Calculated properties

Compound & Symmetry & System & Theory & Remark & Result \\
\hline
EtOH adsorbed on fluorinated rutile GeO2(110), with 5.6 terminal F and 5.6 bridging F per nm² & - & coverage 0.93 per nm², intact & r2SCAN+rVV10 & not checked against measurements; the gap nearly closes, so it's sensitive to the cell and method; depends on the slab's thickness & adsorption energy (negative if bound) -0.51 eV \\
Rh_5 cluster on β-Si3N4(10-10) with 4.5 NH2 and 4.5 NH groups per nm² & - & unreacted with the surface & r2SCAN+rVV10 & this method missed its lab check; may include a change of the surface itself; an atom lies within the surface & energy of the heaped or upright form less the flat-lying form -2.00 eV \\
h-BN & P63/mmc & vacancy of N, net spin 0 μB at charge +1 and 1 μB at charge 0 & r2SCAN + one-dimensional multiphonon theory with HSE06 coupling & other routes probably dominate; such values missed their lab check badly, and real capture can be far faster & direct multiphonon capture cross-section at 300 K (hole capture at charge 0) 7.8e-22 cm² \\
F on O's site in amorphous In-Ga-Zn oxide (In:Ga:Zn = 1:3:2) & - & at an O site originally bonded to Ga at 1.86 Å, Ga at 1.89 Å, In at 2.19 Å & hybrid DFT (HSE06) & a learned potential made the glass; not checked against measurements; one site in one model & Fermi level, counted upwards from the conduction band minimum, at which the ion takes two electrons and parts into a neutral O vacancy and a distant ion (charge +1) 0.42 eV \\